First-principles data

r2SCAN predicts that tetragonal CaZnSiTe4 (space group I-4) (remark: doubtful: the cell and its end members may not have kept one structure) has a ΔE_mix vs. I-42m Ca2SiTe4 and I-42m Zn2SiTe4 of -10.40 meV/atom.